TPSS predicts that HfTi₂C₂N in P3m1 (remark: doubtful: it includes the strain energy of another functional's geometry) has an E_f of -1.3 eV/atom.